## K5OBr2 (P21/m)
r2SCAN+rVV10 results
shortest K–O bond length: 2.53 Å
shortest K–Br bond length: 3.21 Å

## TiO2 (110) (rutile structure)/Ru (0001) interface
r2SCAN+rVV10 results
remark: this method failed a lab check: a work of adhesion's change between two substrates
separation work: 1.21 J m-2
adhesion work (no more than twice the surface energy of the metal): 1.21 J m-2
θ_c: 129 degrees

## KVS2O8 (#12), temp. 300 K
r2SCAN+U results
frequency ω at which the normalized cumulative κ_L reaches 50%: 95 1/cm

## Ba2IrCuN (P4/mmm)
r2SCAN+rVV10 results
absolute value of the nuclear quadrupole coupling constant of iridium: 1185 MHz
position of the highest-frequency peak in the iridium NQR spectrum: 592 MHz